{"compound": "WC-type TaC(10-10) slab", "method": "r²SCAN", "surface energy γ [J m⁻²]": 1.44, "measured": "TaC (phase not stated): mean surface energy = 1.29 J/m² (1373 K)"}